When TiRuSi (Pnma) (-1% uniaxial strain along [010]) is calculated with HSE06, the theoretical VBM–CBM gap is 0.00 eV.

We ran PBEsol+DMFT on Rh3Co5 (Pmm2) and found that its theoretical VBM–CBM gap is 0.00 eV.

When NbW2MoS8 (P3m1) (-1.2% uniaxial strain along [1-100]) is calculated with rVV10, the theoretical VBM–CBM gap is 0.00 eV.

We ran HSEsol on C<sub>4</sub>H<sub>20</sub>B<sub>4</sub>Cl<sub>2</sub>N<sub>2</sub>O<sub>6</sub> (P-1) and found that its theoretical VBM–CBM gap is 5.33 eV.

We ran MS-PBEl on 1T-niobium(IV) selenide (P-3m1) (-2.4% [1-100] uniaxial strain) and found that its theoretical VBM–CBM gap is 0.00 eV. As measured, unstrained NbSe2 (P63/mmc) has a band gap of 0 eV (a metal, no gap).

When CrB<sub>2</sub> (chromium diboride) (Cmmm) (two-up, two-down spin sequence) is calculated with PBEsol, the theoretical VBM–CBM gap is 0.00 eV. Experiment gives CrB2 (P6/mmm) a band gap of 0 eV (a metal, no gap).

When HfRh<sub>4</sub>In<sub>2</sub>Si (P4/mmm) ((001) biaxial strain, ε = +2%) is calculated with HSEsol, the theoretical VBM–CBM gap is 0.00 eV.

We ran HSE06 on rock-salt strontium monoxide ((110) biaxial strain, ε = +1%) and found that its theoretical VBM–CBM gap is 4.74 eV. Experiment gives unstrained SrO (rock-salt, Fm-3m) a band gap of 5.9 eV.

When C<sub>3</sub>H<sub>5</sub>ClN<sub>2</sub>O (P2<sub>1</sub>/c) is calculated with r2SCAN+D3(BJ), the theoretical VBM–CBM gap is 4.73 eV.

We ran HSE06 on Ba2Sc2O5 (P21/c) and found that its theoretical VBM–CBM gap is 4.74 eV.

We ran M06-HF on ordered AgAl<sub>0.5</sub>Ga<sub>0.5</sub>S<sub>0.5</sub>Se<sub>1.5</sub> (P1) and found that its theoretical VBM–CBM gap is 7.28 eV.

We ran LDA on BiBr<sub>3</sub> (bismuth(III) bromide) (P2<sub>1</sub>/c) (+1% strain along the [010] axis, no transverse cell relaxation) and found that its theoretical VBM–CBM gap is 2.49 eV.

We ran HSE06 on MgPd5Al4 (P4/mmm) (-2% biaxial strain in the (100) plane) and found that its theoretical VBM–CBM gap is 0.00 eV.

We ran r2SCAN+D4 on AgAuS (P2<sub>1</sub>/m) and found that its theoretical VBM–CBM gap is 0.47 eV.

When PdPtGe<sub>2</sub>S<sub>6</sub> (Cm) is calculated with vdW-DF-C09, the theoretical VBM–CBM gap is 1.03 eV.

When W2Fe3As (P63/mmc) is calculated with r2SCAN, the theoretical VBM–CBM gap is 0.00 eV.

We ran SCAN on C<sub>10</sub>H<sub>10</sub>O<sub>4</sub>S<sub>2</sub> (P-1) and found that its theoretical VBM–CBM gap is 3.12 eV.

We ran rev-vdW-DF2 on ordered SnS<sub>1.25</sub>Se<sub>0.5</sub>Te<sub>0.25</sub> (P3m1) and found that its theoretical VBM–CBM gap is 0.00 eV.

When Mn5Co (Pmmm) is calculated with PBEsol+DMFT, the theoretical VBM–CBM gap is 0.00 eV.

When In<sub>4</sub>Ga<sub>2</sub>AlAs<sub>7</sub> (C2) is calculated with rev-vdW-DF2 (remark: doubtful: the gap is so narrow that the bands may be crossed or inverted), the theoretical VBM–CBM gap is 0.04 eV.

When Mo4SSe3Te4 (Cm) (at 8 GPa) is calculated with SCAN, the theoretical VBM–CBM gap is 0.27 eV.

When Al<sub>2</sub>SeSCl<sub>2</sub> (Pm) (-1.2% [010] uniaxial strain) is calculated with MN12-SX, the theoretical VBM–CBM gap is 4.82 eV.

We ran GW (G0W0@r2SCAN) on cinnabar (mercury(II) sulfide) (P3<sub>2</sub>21) (under +3% shear between [1-100] and [11-20]) and found that its theoretical VBM–CBM gap is 2.76 eV. As measured, unstrained HgS (P3121) has a band gap of 2.0 eV (red form).

When Ru<sub>4</sub>Pd<sub>4</sub>Ni (I4/mmm) (+3% [001] uniaxial strain) is calculated with r2SCAN, the theoretical VBM–CBM gap is 0.00 eV.